Computed values

We ran DFT-r2SCAN on Rh2ZnAl [P4/mmm] and found that its ε′(633 nm) is -0.58 and its dielectric loss factor ε″ at 633 nm wavelength is 15. When Sr4Al6PoO12 [I-43m] is calculated with r2SCAN shifted to the HSE06 gap, the long-wavelength refractive index is 1.77, the optical permittivity ε_opt is 3.14, the n(589 nm) is 1.83, the V-number is 15, the direct optical absorption onset E_onset at 1 μm⁻¹ is 3.27 eV and the calculated energy difference ΔE (absorption onset minus band gap) is 0.03 eV. When Ce4N2Te3 [C2/m] is calculated with r2SCAN+rVV10, the calculated band gap Eg is 0.00 eV. We ran DFT-r2SCAN on Ir2NbGa [I4/mmm] and found that its NN Ir–Ga separation is 2.74 angstrom and its NN Ir–Nb separation is 2.74 angstrom. We ran DFT-r2SCAN on IrGe2 [Cmce] and found that its average atomic basin volume of iridium from Bader analysis is 19.6 Å³ and its average atomic basin volume of germanium from Bader analysis is 14.8 Å³. We ran DFT-r2SCAN on the 197Au Mössbauer spectrum of Ni3AuC [Pm-3m] and found that its Au Mössbauer ΔEQ is 0.00 mm/s. When YFeGe3 [Cmmm] is calculated with DFT-r2SCAN, the NN Fe–Ge separation is 2.32 angstrom and the NN Y–Ge separation is 3.10 angstrom. We ran DFT-r2SCAN on Hf3ZnO [Cmcm] and found that its DOS at EF with SOC is 0.52 per eV per atom and its cohesive energy per atom with spin-orbit coupling (SOC) is 5.70 eV/atom.